With r2SCAN+rVV10, we obtain for γ-InSe (R3m) doped with Cd on 2% of the In sites (3.4×10²⁰ cm⁻³) (bulk layered crystal, periodic array of neutral dopants, site beside 3 Se and 1 In (in its layer's upper half, along z), at the undoped r2SCAN+rVV10 lattice, site symmetry 3m) (remark: not checked against measurements; another form is close in energy, and other methods may prefer it) a strain along the c axis if the cell were allowed to relax of -0.749 %, a fractional change in lattice spacing normal to c if the supercell were relaxed of 0.196 %, a linear lattice strain per unit dopant concentration of -3.51 Å3 and a calculated bandgap variation arising from impurity-induced lattice strain alone of -0.071 eV. With r2SCAN meta-GGA, we obtain for Zn2SnO4 (P4122) with H on 1.56% of the O sites (7.7×10²⁰ cm⁻³) (periodic array of neutral dopants, site beside 3 Zn and 1 Sn, at the undoped r2SCAN lattice, site symmetry 1) (remark: not checked against measurements) a strain along the c axis if the cell were allowed to relax of 0.287 %, a fractional change in lattice spacing normal to c if the supercell were relaxed of 0.066 %, a linear lattice strain per unit dopant concentration of 1.81 Å3 and a calculated bandgap variation arising from impurity-induced lattice strain alone of -0.022 eV. With r2SCAN meta-GGA, we obtain for 4H-SiC (P63mc) with a substitutional Ti concentration of 1.3×10²¹/cm³ (2.78% of Si lattice sites) (periodic array of neutral dopants, site beside 4 C (quasi-cubic), at the undoped r2SCAN lattice, site symmetry 3m) (remark: not checked against measurements; another form is close in energy, and other methods may prefer it) a strain along the c axis if the cell were allowed to relax of 0.158 %, a fractional change in lattice spacing normal to c if the supercell were relaxed of 0.286 %, a linear lattice strain per unit dopant concentration of 1.81 Å3 and a calculated bandgap variation arising from impurity-induced lattice strain alone of 0.007 eV. With r2SCAN meta-GGA, we obtain for Zn2SnO4 (P4122) with 12.5% of the Zn sites occupied by Sb (3.1×10²¹ cm⁻³) (periodic array of neutral dopants, site beside 4 O, at the undoped r2SCAN lattice, site symmetry 2) (remark: not checked against measurements) a strain along the c axis if the cell were allowed to relax of 2.037 %, a fractional change in lattice spacing normal to c if the supercell were relaxed of 1.449 %, a linear lattice strain per unit dopant concentration of 5.33 Å3 and a calculated bandgap variation arising from impurity-induced lattice strain alone of -0.217 eV.